DFT results

HfGeTe₄ [No. 36]
functional: r2SCAN and r2SCAN+rVV10
total (electronic + ionic) dielectric constant: 16

CoAuS₂ [No. 166]
functional: r²SCAN
total (electronic + ionic) dielectric constant: 14